Formula & Symmetry & Theory & Average volume per atom [Å3/atom] \\
\hline
monoclinic Ge$_3$C$_2$ & Cm & DFT (PBE) & 14.2 \\